First-principles data

Q: What does PBE0-D3(BJ)//ωB97X-D3(BJ) give for gaseous Mo(CO)3⁺ (doublet, cation of: tricarbonylmolybdenum)?
A: The E$_{elec}$(S = 3/2) − E$_{elec}$(S = 1/2) is 0.30 eV.

Q: What does HISS give for a Ga dangling bond (backed by three N) with added H near the interface of SiO2 on the polar faces of Al0.25Ga0.75N (0.5 Å into the Al0.25Ga0.75N from interface 1, the metal face, (0001), of Al0.25Ga0.75N against SiO2) (remark: one site in one model; a metastable level in HSE06; a lower structure may be missing; a nearby site is lower; a lower state of another sort isn't counted; the same calculation in HSE06 missed its lab check)?
A: The (+1/0) charge transition level above the VBM of Al$_{0.25}$Ga$_{0.75}$N is 1.30 eV.

Q: What does ωB97M-V//ωB97X-D3(BJ) give for the gas-phase dissociative electron attachment e⁻ + AlCpCl → AlCl + Cp⁻ (remark: not checked against measurements)?
A: The 0 K thermochemical threshold energy is -0.33 eV.

Q: What does a collision-limit estimate on ωB97M(2)//PBE0-D3(BJ) give for the gas-phase reaction NbCl5(OMe2) → NbCl5 + Me2O (remark: not checked against measurements)?
A: The log10 of the upper limit to the high-pressure-limit rate constant (s⁻¹) at 200 °C is 9.1, the log10 of the upper limit to the high-pressure-limit rate constant (s⁻¹) at 300 °C is 10.6 and the log10 of the upper limit to the high-pressure-limit rate constant (s⁻¹) at 400 °C is 11.6.

Q: What does ωB97M-V//r2SCAN+rVV10 give for the reaction GaBr2* + F* + HBr(g) → GaBr3* + HF(g) at a top Ga atom (originally bonded to 3 F and 2 O) on fluorinated beta-Ga$_{2}$O$_{3}$(010), 11.6 F/nm² (1.37 nm² cell) (remark: not checked against measurements; a state may be metastable; the surface is metastable, as it has a lower form)?
A: The reaction energy for uptake of the ligand is 0.34 eV.

Task: estimate the a mean-field microkinetic model on optB88-vdW//rev-vdW-DF2 (worse than guessing on published processes) result for RuSi thermal ALD ([RuCl₂(CO)₃]2/purge/SiH₄/purge) on RuSi(110) (CsCl-type, Ru/Si-terminated) (doses: 10 Pa for 2 s then 100 Pa for 10 s, with 5 s purges) (remark: this model missed its lab check; growth from the precursor alone may be false; the model has no sink for the precursor's carbon, so any that stays limits growth; some by-products' volatility is assumed; self-limited growth, off the film's composition, with solid SiC favoured).
Answer: net Ru gain per ALD cycle at a substrate temperature of 100 °C 1.3 atoms/nm² and net Si gain per ALD cycle at a substrate temperature of 100 °C 1.9 atoms/nm²

Q: What does HSE06 ΔSCF on r2SCAN+rVV10 geometries give for Si(100)-(2×1), with one Br on each dimer atom (remark: its lab check passed, but had no case like this)?
A: The interior Si 2p3/2 BE (depth ≈ 6 Å, vs. E$_{vac}$, one-point calibration to experiment) is 104.81 eV.

Task: estimate the r2SCAN-D4//PBE0-D3(BJ) result for the gas-phase reaction ZrMe → Zr + Me (remark: not checked against measurements; a ground state's spin is unsure; spin-orbit coupling is treated only roughly).
Answer: BDE at 298 K 253.9 kJ mol⁻¹

Task: estimate the r2SCAN-D4//ωB97X-D3(BJ) result for the gas-phase dissociative ionization e⁻ + Cu(hfac) → Cu + hfac⁺ (rearranged) + 2 e⁻ (hfac: hexafluoroacetylacetonato) (remark: not checked against measurements).
Answer: 0 K thermochemical threshold energy 13.88 eV

Task: estimate the r2SCAN+rVV10//rev-vdW-DF2 result for the reaction Ir(Me-amd)(CO)* → Ir(Me-amd)* + CO* on Si-terminated IrSi(011) (axes b < a < c) (Me-amd: N,N'-dimethylacetamidinate) (remark: the same calculation in rev-vdW-DF2 missed its lab check).
Answer: activation energy from the adsorbed reactant 1.47 eV

Task: estimate the r2SCAN-D4/SMD//B3LYP-D4 result for H$_{3}$O⁺-promoted hydrolysis of the Ge–O bond of the SiGe oxide model cluster Ge(OH)$_{2}$F-OSiH$_{3}$ in water (3 further explicit waters, etchant at 1 mol/L, associative path) (remark: this method missed its lab check; probably too high, as the hydronium must stay beside the bond).
Answer: maximum Gibbs energy rise from the reactants or any minimum to a later transition state at 25 °C 47.7 kJ mol⁻¹ and per-bond log10 TST rate (rate in s⁻¹) for 1 M etchant at T = 25 °C 4.4

Q: What does DFT (PBEsol) give for zinc blende GaN co-doped with 8.33% Zn and 8.33% Hf on the cation sites (stress-free, one quasi-random Ga40Zn4Hf4N48 cell) (remark: not checked against measurements)?
A: The energy difference from the wurtzite phase, E − E$_{wurtzite}$ is 5.4 meV per formula unit.

Task: estimate the harmonic transition-state theory on optB88-vdW//rev-vdW-DF2 result for the reaction Rh(PF3)3* → Rh(PF3)2* + PF3* on Rh(111) (remark: the same calculation in rev-vdW-DF2 missed its lab check on barriers; the path may not begin at the reactant's pose; no saddle, as the path falls straight to the products).
Answer: log10 of the reverse rate constant in s⁻¹ at 300 °C, per site at unit coverages 10.8

Task: estimate the r2SCAN+rVV10 result for the reaction [C2H3O2]* + RuCpEt(CO)2 → [C2H3O2]Ru(C5H5)Et(CO)* + CO (RuCpEt(CO)2 = dicarbonyl(cyclopentadienyl)(ethyl)ruthenium) at a full inhibitor layer of acetic acid (bound by AcOH + OH* → C2H3O2* + H2O; 0.7 per nm²) on methylated amorphous SiO$_{2}$ with 2.8 Si-CH$_{3}$/nm² and 1.4 OH/nm² (model of SiOCH) (1.45 nm² cell) (remark: not checked against measurements; one patch of a glass that a learned potential made; the slab may have a lower form).
Answer: adsorbed-product state energy with respect to the isolated reactants 1.43 eV and ΔE, separated reactants → separated products 1.66 eV

Q: What does hybrid DFT (HSE06) give for oxygen vacancy with incorporated sulfur near the interface between amorphous HfO$_{2}$ and the amorphous InGaZnO$_{4}$ beneath it (0.8 Å into the amorphous InGaZnO4 from interface 1) (remark: one site in one model; this method missed its lab check)?
A: The Fermi contact coupling of 33S at the atom carrying the most spin, charge state +1 is 95.1 MHz.

Q: What does r2SCAN-D4//ωB97X-D3(BJ) give for gaseous C2F5Br (name: bromopentafluoroethane)?
A: The adiabatic IE is 11.12 eV.

Task: estimate the harmonic transition-state theory on optB88-vdW//rev-vdW-DF2 result for TaBr$_{5}$* dissociation to TaBr$_{4}$* + Br* over ε-TaN(10$\bar{1}$1) with N termination (remark: the same calculation in rev-vdW-DF2 missed its lab check on barriers; it probably has a faster way to split; a reactant or product has no intact minimum).
Answer: log10 of the reverse rate constant in s⁻¹ at 300 °C, per site at unit coverages -4.6

Q: What does PBEsol on r2SCAN+rVV10 geometries give for a (111) superlattice of rock-salt MgO and BeO (4 and 2 cation planes in turn, stress-free, space group P1, pseudocubic axes a ≤ b ≤ c) (remark: not checked against measurements; the rock-salt cell is partly reconstructed; functionals give different space groups)?
A: The mean Mg Born charge Z* parallel to a is 1.98 e, the mean Born charge of magnesium in the b direction is 1.97 e, the site-averaged BEC of Mg along c is 2.00 e, the mean Be Born charge Z* parallel to a is 1.76 e, the mean Born charge of beryllium in the b direction is 1.76 e and the site-averaged BEC of Be along c is 1.82 e.

Q: What does DFT (r2SCAN) give for interstitial Si in wurtzite GaN in P63mc (charge +4)?
A: The on-site IFC of Si (softest axis) is 26.6 eV/Å², the Si self-force constant in the principal direction of intermediate stiffness is 28.1 eV/Å² and the maximum principal value of the onsite force-constant tensor Φ$_{ii}$ of the silicon atom is 39.3 eV/Å².

Q: What does r2SCAN+rVV10 give for an isolated TiO$_{2}$(100) slab of 7 cation layers cleaved from bulk anatase (I41/amd) (bare) (remark: not checked against measurements)?
A: The average surface M–O_2c bond length is 1.83 Å, the average Bader charge of surface O_2c is -1.03 e, the average surface M–O_3c bond length is 2.00 Å and the average Bader charge of surface O_3c is -1.25 e.

Task: estimate the hybrid DFT (HSE06) result for substitutional Si on the Ti site in the TiN(111)/orthorhombic Hf$_{0.5}$Zr$_{0.5}$O$_{2}$/TiN(111) stack with 5.6 extra O atoms per nm² (in the electrode's outer plane at interface 1, at a site bonded to 3 N + 3 O, 6.3×10¹³ per cm²) (remark: one site in one model; run without spin; only its sign was checked against measurements).
Answer: ΔΦ$_{e}$, positive for increasing effective work function -0.07 eV

Task: estimate the LAK on r2SCAN geometries result for an O atom (bonded to 1 In and 2 Ga at 1.84 to 2.50 Å) in amorphous InGaZnO4 of low density (5.53 g/cm³) (defect-free, quenched sample 6) (remark: such values missed their lab check; a learned potential made the glass; the sign means little, as η is near 1).
Answer: oxygen-17 quadrupolar coupling C_Q -4.61 MHz

Task: estimate the r2SCAN ΔSCF result for a substitutional Pb impurity at the Zr site in monoclinic ZrO$_{2}$ (charge -2, atom: O with 2 Zr at 1.96 to 2.08 Å and 1 Pb at 2.29 Å, 2.3 Å from the defect) (remark: such values missed their lab check).
Answer: O 1s core-level shift relative to the same site in the perfect crystal -0.82 eV, O 1s BE shift referenced to the mean over O sites in the pristine host -1.05 eV, initial-state contribution to the O 1s core-level shift relative to the same site in the perfect crystal -0.70 eV and final-state term of the O 1s CLS (referenced to the equivalent site in the defect-free bulk) -0.12 eV

Q: What does r2SCAN with HSE06 band edges give for Zn at a substitutional site in Ge (in the growth that favours it most, with chemical potentials relative to the elements of 0 eV for Zn and 0 eV for Ge) (remark: an unsure finite-size correction; not checked against measurements)?
A: The formation energy at the VBM for charge state -1 is 1.19 eV, the formation energy at the VBM for charge state -2 is 1.45 eV and the E$_{form}$ (E$_{F}$ at midgap) is 0.69 eV.

Task: estimate the DFT (r2SCAN) result for a vacancy–B defect pair (V$_\text{Si}$–B$_\text{Si}$) in 4H-SiC (on the hexagonal site of Si and the hexagonal site of Si, net spin 2 μB at charge -1 and 3 μB at charge -2, in a metastable form at charge -1) (remark: may be a broken-symmetry spin state; the spin is unsure; the pair isn't bound at some charges; such barriers missed their lab check, and real ones can be far lower).
Answer: classical activation energy for electron capture at charge -1, from the CC diagram 1.22 eV, Marcus electron-capture barrier, q = -1 1.22 eV, classical thermal barrier for hole capture from the 1D configuration-coordinate model, starting charge state -2 1.80 eV and Marcus activation energy for hole capture by the defect in charge state -2 1.62 eV

Q: What does transition-state theory on HSE06-D3(BJ)//r2SCAN+rVV10 give for the reaction N-[C6H12BO2]* + MoCl5 → N-MoCl4* + [C6H12BO2]Cl at a full inhibitor layer of pinacolborane (bound by HBpin + H* → BC6H12O2* + H2; 1.7 per nm²), less one molecule per cell, on amorphous Si3N4 with 4.3 NH2 and 4.3 NH per nm² (1.16 nm² cell, gas at 10 Pa) (remark: not checked against measurements; its edge-sharing tetrahedra may be unusually reactive; one patch of a glass that a learned potential made; the slab has a lower form; with estimated vibrations)?
A: The common logarithm of the forward reaction rate coefficient (per second, from the adsorbed state) at 400 °C is -11.8.

Task: estimate the r2SCAN on r2SCAN+rVV10 geometries result for one H2 molecule in organosilicate glass (SiCOH) with CH2 as a quarter of its bridges (modelled as Si32C16O48H32) (remark: not checked against measurements; the glass is a bond-switching model).
Answer: E(host + gas) − E(host) − E(free gas) at the most stable site (median of 5 cells) -0.04 eV

Q: What does r2SCAN+rVV10 give for O3 adsorbed on bare monoclinic HfO2(-111) (coverage 0.76 per nm², intact)?
A: The E$_{ads}$ (negative for stable adsorption) is -1.31 eV.

Task: estimate the r2SCAN+rVV10 result for an O vacancy near the interface of amorphous HfO$_{2}$ on one-layer WSe$_{2}$ (2.0 Å into the amorphous HfO2 from interface 1, total charge 0, reaction: the O vacancy + H2 → 2 H on its cations) (remark: one path at one site in one model; the H2 is bound to the site; a doubtful saddle; no saddle lies above both ends; not checked against measurements).
Answer: TS energy referenced to the separated reactants, neutral site and gas-phase H$_{2}$ -0.16 eV

Q: What does DFT (PBEsol) give for O interstitial at the coincidence-site-lattice interface between tetragonal MoSi$_{2}$(110) and N-terminated TiN(111) (one solute atom per 0.71 nm², matched at 4:9 surface cells, rotated by 0.1°, TiN strained by 0.9% and 0.6%) (remark: the same calculation in r2SCAN missed its lab check; an idealized interface, with no sites tried inside the TiN; the fracture surfaces are metastable)?
A: The Rice-Wang strengthening energy per solute atom (positive = strengthening, negative = embrittling), solute remaining on the TiN surface is 2.39 eV.

Task: estimate the transition-state theory on optB88-vdW//r2SCAN+rVV10 result for H2 adsorbed on a full inhibitor layer of pyrrole (bound by pyrrole → C4H4N* + ½ H2; 4.6 per nm²) on bare Mo(110) surface (1.54 nm² cell, gas at 10 Pa) (remark: r2SCAN+rVV10 missed its lab check on layers' densities and losses).
Answer: log10 θ$_{mol}$,eq (fractional, non-reactive) at 250 °C -7.5

Q: What does PBEsol ΔSCF on r2SCAN+rVV10 geometries give for a C atom (bonded to H, C and N, and to Ir of the surface; one of 2 alike) of intact adsorbed pyrrole on bare Ir(111) (coverage 0.98 per nm²) (remark: its lab check passed, but had no case like this)?
A: The C 1s BE (vs. E$_{F}$, one-point calibration to experiment) is 285.51 eV.